Calculated properties

Si-I, interstitial boron (B_{i}), in its lowest form at each charge / DFT (r2SCAN) / lowest principal value of the defect elastic dipole, q = +1, Fermi energy at the valence-band maximum (expansion positive) -3.8 eV / P_2 (principal elastic dipole components ordered P_1 ≤ P_2 ≤ P_3, positive = expansive), q = +1, E_F = E_VBM -1.4 eV / largest elastic dipole eigenvalue at charge +1, Fermi energy at the valence-band maximum (positive if the lattice expands) -1.4 eV